First-principles data

single sulfur atom substituted into the ruthenium lattice 4.2 Å beneath the (0001) face | r2SCAN+rVV10 on rescaled rev-vdW-DF2 geometries (remark: the same calculation in rev-vdW-DF2 missed its lab check on pure metals) | formation energy of substitutional S on the Ru site relative to H<sub>2</sub>S(g) − H<sub>2</sub>(g) and Ru(s): 2.03 eV
Mo substituting for one Ru atom at a depth of 0.2 Å in Ru/Si-terminated RuSi(110) (CsCl structure) | RPBE on rescaled rev-vdW-DF2 geometries (remark: the same calculation in rev-vdW-DF2 missed its lab check on pure metals) | substitutional formation energy E<sub>form</sub> (Mo supplied by solid molybdenum, Ru removed to solid ruthenium): 0.98 eV | segregation energy E<sub>seg</sub> with respect to the same type of site at a depth of 4.2 Å (negative if this site is favoured): -0.13 eV
single tantalum atom substituted into the copper lattice 5.4 Å beneath the (100) face | r2SCAN+rVV10 on rescaled rev-vdW-DF2 geometries (remark: the same calculation in rev-vdW-DF2 missed its lab check on pure metals) | substitutional formation energy E<sub>form</sub> (Ta supplied by solid tantalum, Cu removed to solid copper): 1.22 eV
substitutional As on one Si site 1.9 Å below the Si-terminated NbSi<sub>2</sub>(10-12) surface | RPBE on rescaled rev-vdW-DF2 geometries (remark: the same calculation in rev-vdW-DF2 missed its lab check on pure metals) | E<sub>subst</sub> for As replacing Si, with μ(As) = E(AsH<sub>3</sub>, gas) − (3/2)E(H<sub>2</sub>, gas) and μ(Si) = E(solid Si) per atom: -0.10 eV | segregation energy E<sub>seg</sub> with respect to the same type of site at a depth of 4.1 Å (negative if this site is favoured): -0.09 eV